DFT results

Formula	Symmetry	Case	Theory	Remark	Result
2H delafossite YCuO2	-	-	r²SCAN	without LO-TO splitting	highest phonon wavenumber at q = 0 (without LO–TO splitting) 733 cm⁻¹
GeO	P212121	-	r²SCAN	signs depend on the cell's orientation	second-order non-linear optical coefficient d14 1.54 pm/V
lithium chromium oxide Li2CrO4	R-3	n-type conduction	HSE06 + spin-orbit coupling	The electrons are so heavy that they may hop rather than move in bands, which the calculation assumes	Seebeck coefficient at 600 K and a carrier concentration of 1e+18 cm⁻³ -862 μV K⁻¹; Seebeck coefficient at 600 K and a carrier concentration of 1e+19 cm⁻³ -664 μV K⁻¹; Seebeck coefficient at 600 K and a carrier concentration of 1e+20 cm⁻³ -465 μV K⁻¹; Seebeck coefficient at 600 K and a carrier concentration of 1e+21 cm⁻³ -266 μV K⁻¹
SrScO(AsO4)	C2/c	n-type conduction	r²SCAN + spin-orbit coupling	-	(PF/τ)_max (300 K) 2.9 ×10¹⁰ W/(m K² s); (PF/τ)_max (600 K) 7.9 ×10¹⁰ W/(m K² s); (PF/τ)_max (900 K) 14 ×10¹⁰ W/(m K² s)
indium phosphide InP3	R-3m	-	r²SCAN	-	a-axis plasma energy 1.7 eV; plasma frequency ωp along c 1.7 eV
magnesium beryllium telluride MgBeTe2	I-42d	n-type conduction	r²SCAN + spin-orbit coupling	-	Seebeck coefficient at 300 K and a carrier concentration of 1e+18 cm⁻³ -371 μV K⁻¹; Seebeck coefficient at 300 K and a carrier concentration of 1e+19 cm⁻³ -184 μV K⁻¹; Seebeck coefficient at 300 K and a carrier concentration of 1e+20 cm⁻³ -56 μV K⁻¹
delta-SrSiO3	-	p-type carriers	r²SCAN + spin-orbit coupling	-	Seebeck coefficient at 300 K and a carrier concentration of 1e+18 cm⁻³ 692 μV K⁻¹; Seebeck coefficient at 300 K and a carrier concentration of 1e+19 cm⁻³ 494 μV K⁻¹; Seebeck coefficient at 300 K and a carrier concentration of 1e+20 cm⁻³ 295 μV K⁻¹; Seebeck coefficient at 300 K and a carrier concentration of 1e+21 cm⁻³ 94 μV K⁻¹
CaLaCoNbO6	Pc	temp. 600 K	r²SCAN+U	-	κ_lat 1.8 W m-1 K-1; isotopically pure lattice thermal conductivity 1.8 W m-1 K-1; phonon thermal conductivity κph in grains of size 100 nm 1.6 W m-1 K-1; phonon thermal diffusivity 0.58 mm²/s; heat capacity at constant volume (Cv) 3.14 MJ/(m³ K); heat-capacity-weighted phonon–phonon linewidth in per cent of frequency 7.0
lanthanum bismuth indium oxide La2BiInO7	Imma	temp. 600 K	r²SCAN	-	50% quantile of the κL-weighted phonon frequency distribution for a 100 nm grain size 60 cm⁻¹; 90% quantile of the κL-weighted phonon frequency distribution for a 100 nm grain size 181 cm⁻¹
magnesium sulfide MgS	F-43m	temp. 600 K	r²SCAN	-	heat-carrier mean free path (median) 27 nm; v_median of heat-carrying phonons 3.7 km s⁻¹; median τph (heat carriers) 6.6 ps
Y2(SeO3)3	P-1	-	r²SCAN	-	electronic contribution to the dielectric constant 3.31; ionic dielectric constant 5.21; refractive index 1.82; birefringence δ 0.138; optical reflectivity at photon energies below Eg 0.085; αel 22.3 Å³ per formula unit
Ba3SrY2Sb2O12	R3	n-type conduction	r²SCAN + spin-orbit coupling	-	maximum PF/τ at 300 K with a Seebeck coefficient of at least 100 μV/K in magnitude 3.2 ×10¹⁰ W/(m K² s)